{"formula": "CuTaVO6", "sg": "P1", "xc": "PET-OMat-S (machine-learned potential)", "remark": "not the ground state; doubtful: the cell and its end members may not have kept one structure", "enthalpy of mixing ΔH_mix from the P-1 end members CuV2O6 and CuTa2O6 [meV atom⁻¹]": 23.83}
{"formula": "As2W", "sg": "C2/m, #12", "case": "Ge at the As position (6-fold site), sublattice concentration 1/24", "xc": "OFR2", "DOS near EF (about ±0.4 eV) [states/eV per atom]": 0.399}
{"formula": "As2HfNi", "sg": "P4/nmm, #129", "case": "(100) surface, 5.7 Å slab", "xc": "DFT-LDA", "work function Φ [eV]": 4.7}
{"formula": "C8CrMo3W4", "sg": "Amm2, #38", "case": "neutral Mo monovacancy (site 3 of 3), vs. pure elements, 32 atoms/cell", "xc": "BLYP", "remark": "doubtful: it includes the strain energy of another functional's geometry", "formation enthalpy [eV]": 4.6}
{"formula": "Hf2TiGeO8", "sg": "Pmmm", "xc": "r2SCAN meta-GGA", "lattice parameter along the a axis [angstrom]": 3.075, "unit cell dimension b [angstrom]": 6.567, "c-axis lattice parameter [angstrom]": 6.668}
{"formula": "β-MoGe2", "sg": "I4/mmm", "case": "Cd substituting for Ge, 10% Cd", "xc": "HSE06 hybrid DFT", "DOS near EF (about ±0.4 eV) [states/eV per atom]": 0.338}
{"formula": "Fe2MnNi2Pd", "case": "(110)-oriented film, slab thickness of about 7 Å, indexed in the ordered cell, Mn atoms nearest the surface replaced with Co", "xc": "HSEsol", "calculated bandgap energy [eV]": 0.0}
{"formula": "C2Hf3Sn MAX phase", "case": "neutral C monovacancy, vs. pure elements, 36 atoms/cell", "xc": "PET-MAD-S 1.6 (machine-learned potential)", "formation enthalpy [eV]": 2.9}